With r²SCAN, we obtain for tetragonal Ge2 Se1 Te1 (I-42d) an E<sub>form</sub> of 0.2 eV per atom.

Calculations on Ga2Al2As3Sb (Amm2) with GGA-PBEsol yield an E<sub>form</sub> of -0.3 eV per atom.

Calculations on tetragonal Ru3 Ti2 Zr1 (P4/mmm) with OFR2 (remark: doubtful: it includes the strain energy of another functional's geometry) yield an E<sub>form</sub> of -0.7 eV per atom.

With HSE, we obtain for Mo2IrNi (Pmmm) (remark: doubtful: it includes the strain energy of another functional's geometry) an E<sub>form</sub> of -0.1 eV per atom.

Calculations on ZrSn2Ga (I4/mmm) with r²SCAN+D3(BJ)-ATM yield an E<sub>form</sub> of -0.2 eV per atom.

With SCAN+rVV10, we obtain for beta-CsSiH<sub>3</sub> an E<sub>form</sub> of -0.2 eV per atom.

With DFT-LDA, we obtain for rhombohedral calcium hafnium oxide (R3c) an E<sub>form</sub> of -3.7 eV per atom. Experimentally, CaHfO3 (Pnma) has a formation enthalpy of -433 kcal/mol (298 K).

With rMS-RPBEl, we obtain for triclinic Al1 Au1 S1 Se1 (P-1) an E<sub>form</sub> of -0.5 eV per atom.

With r²SCAN, we obtain for Cu3In (I4/mmm) an E<sub>form</sub> of 0.0 eV per atom.

Calculations on orthorhombic Al1 Au1 Ti1 Zn1 (Pmmm) with GGA-PBEsol yield an E<sub>form</sub> of -0.4 eV per atom.

Calculations on rhombohedral C1 Ge3 Si3 Sn1 (R3m) with r²SCAN+SOC yield an E<sub>form</sub> of 0.2 eV per atom.

With PET-OMAD-S (machine-learned potential), we obtain for Mg3Zn2SeTe4 (R3m) an E<sub>form</sub> of -0.7 eV per atom.

Calculations on cubic Ir1 Si1 Ta1 (F-43m) with RPA@r²SCAN yield an E<sub>form</sub> of -0.7 eV per atom.

With optPBE-vdW, we obtain for triclinic Cd2 Mg2 S1 Se3 (P1) an E<sub>form</sub> of -1.0 eV per atom.

Calculations on rhombohedral Al2 B2 P3 Sb1 (R3m) with PET-MAD-S 1.6 (machine-learned potential) yield an E<sub>form</sub> of -0.2 eV per atom.

With optB86b-vdW, we obtain for InPO2 (R-3m) an E<sub>form</sub> of -1.1 eV per atom.

Calculations on tetragonal Cu2 Fe1 S4 Si1 (I-42m) with GGA-PBEsol (remark: not the ground state) yield an E<sub>form</sub> of -0.5 eV per atom.

Calculations on cubic Cu1 Rh1 Sc1 Zn1 (F-43m) with HSE yield an E<sub>form</sub> of -0.6 eV per atom.

Calculations on orthorhombic Cs2 Pt3 Se4 (Fmmm) with DFT-LDA (remark: doubtful: it includes the strain energy of another functional's geometry) yield an E<sub>form</sub> of -0.7 eV per atom.

With GGA-PBEsol, we obtain for orthorhombic Cu1 Sn1 Sr1 Zn2 (Imm2) an E<sub>form</sub> of -0.3 eV per atom.

Calculations on rhombohedral Ir1 O12 Sm6 (R-3) with SevenNet-0 (machine-learned potential) yield an E<sub>form</sub> of -2.9 eV per atom.

With PET-MAD-S 1.6 (machine-learned potential), we obtain for monoclinic Ba6 S2 Se1 Te3 (C2) an E<sub>form</sub> of -2.3 eV per atom.

With MACE-MPA-0 (machine-learned potential), we obtain for tetragonal Ag1 Au1 In1 Pd1 (I-4m2) an E<sub>form</sub> of -0.3 eV per atom.

With r²SCAN, we obtain for orthorhombic C1 Hf3 N3 W1 (Amm2) an E<sub>form</sub> of -1.3 eV per atom.